Computed values

At the DFT-r2SCAN level, fluorine solute at the Σ3[11̄0](112) symmetrical tilt grain boundary in body-centered cubic tungsten (area per solute atom of 0.74 nm²) (remark: not checked against measurements) shows a free-surface segregation energy, ΔE_seg^FS, relative to substitutional solute in bulk W, for the lowest-energy site on either fracture surface (negative = segregation favored) of -7.18 eV.
At the DFT-r2SCAN level, F at the coherent interface of W(001) with TiN(001) (one solute atom per 0.80 nm², matched at 1:1 surface cells, rotated by 0°, TiN strained by 5.9% and 5.9%) (remark: not checked against measurements; an idealized interface, with no sites tried inside the TiN; a lower, rearranged form isn't counted; the host has moments that may be an artifact) shows an E_seg,FS (solute, bulk W substitutional site to W fracture surface, negative if bound) of -6.85 eV.